Calculated properties

zinc-blende InP in F-43m, P on the In site next to a Cd atom occupying an In lattice site, charge +1, Cs symmetry, atom: the defect's P, with 4 P as neighbours | DFT-r2SCAN (remark: further local modes may be missing) | on-site IFC along the stiffest principal axis (rest of the lattice fixed): 12.5 eV/Å² | on-site IFC (intermediate axis, other atoms fixed): 11.4 eV/Å² | on-site force constant along the softest direction (all other atoms fixed): 11.3 eV/Å²
Ge-I, interstitial O next to a Si substitutional, at the measured lattice, charge 0, Cs symmetry, atom: the defect's O, with 1 Si and 1 Ge as neighbours | DFT-r2SCAN | on-site IFC along the stiffest principal axis (rest of the lattice fixed): 49.3 eV/Å² | on-site IFC (intermediate axis, other atoms fixed): 4.77 eV/Å² | on-site force constant along the softest direction (all other atoms fixed): 0.97 eV/Å²